DFT results

Task: estimate the hybrid DFT (HSE06) result for ReMo₂Te₆ in C2/m (remark: doubtful: it includes the strain energy of another functional's geometry).
Answer: energy of formation -0.09 eV per atom

Q: What does DFT (r2SCAN) give for HfTa₂Si₂C₅ in R3m?
A: The energy of formation is -0.10 eV per atom.